Computed values

| compound | system | theory | remark | result |
|---|---|---|---|---|
| cubic BN (F-43m) with a 6.25% Si fraction on the N sublattice (5.3×10²¹ cm⁻³) | neutral impurities periodically arranged on sites of -43m symmetry, undoped crystal's r2SCAN cell dimensions, no spin-orbit interaction | r²SCAN | not checked against measurements; another form is close in energy, and other methods may prefer it; its carriers are neither clearly free nor bound; the valence band edge is ill-defined | calculated mean energy of the minority-spin impurity band in the gap (above the valence band edge) 1.72 eV; calculated bottom of the minority-spin impurity band in the gap (above the valence band edge) 1.32 eV; calculated top of the minority-spin impurity band in the gap (above the valence band edge) 2.27 eV; filling of the minority-spin impurity band in the gap 67 %; share on Si of the minority-spin impurity band in the gap 27 %; share on Si's neighbors of the minority-spin impurity band in the gap 33 % |
| Si (Fd-3m) with Mg on 0.781% of the Si sites (3.9×10²⁰ cm⁻³) | periodic array of neutral dopants, at the undoped r2SCAN lattice, no spin-orbit coupling | LAK on r²SCAN geometries | not checked against measurements; its carriers are neither clearly free nor bound; the valence band edge is ill-defined | calculated mean energy of the minority-spin impurity band in the gap (above the valence band edge) 0.41 eV; calculated bottom of the minority-spin impurity band in the gap (above the valence band edge) 0.31 eV; calculated top of the minority-spin impurity band in the gap (above the valence band edge) 0.52 eV; filling of the minority-spin impurity band in the gap 5 %; share on Mg of the minority-spin impurity band in the gap 6 %; share on Mg's neighbors of the minority-spin impurity band in the gap 37 % |